PtNi3CuAl3 (space group P4mm), Fe substituting for Pt, 1 in 4 by PBEsol -> density of electronic states g(E) within roughly 0.4 eV on either side of the Fermi level 0.503 states/eV per atom, spin polarization near EF -14.10 %, net spin magnetisation per cell 2.059 μB, maximum local spin moment 2.097 μB
MnFe2PtNi2 (space group Pmmm), neutral Pt-site vacancy (VPt), 36-atom cell by r2SCAN -> mean outward displacement of first-shell atoms from the defect site -0.050 angstrom, largest displacement magnitude among host-lattice atoms 0.063 angstrom
Sn3Ge9Si2 (space group P1), neutral Ge vacancy (site 2 of 9), 28-atom cell, from the pure elements by rev-vdW-DF2 (remark: doubtful: it includes the strain energy of another functional's geometry) -> formation energy E_f 1.25 eV
CuAuSn (space group I4/mmm), (100) facet, 6.1 Å film by LDA (remark: doubtful) -> density of electronic states g(E) within roughly 0.2 eV on either side of the Fermi level 0.357 states/eV per atom
L12 Pt3Sn, substitutional W impurity at the Sn site (WSn), 1 in 8 by optB88-vdW -> density of electronic states g(E) within roughly 0.4 eV on either side of the Fermi level 0.480 states/eV per atom
Zr3TiO8 (space group Cmmm), (010) surface, 10.2 Å film by HSE06 -> surface energy per unit area 1.01 J m-2
AuInSn (space group P42/mmc) by optB88-vdW -> enthalpy of formation -0.18 eV/atom
Ta3Nb13 (space group Amm2), W substituting for Ta (next to 6 Nb and 2 Ta), 1 in 6 by PBEsol -> substitutional energy -0.15 eV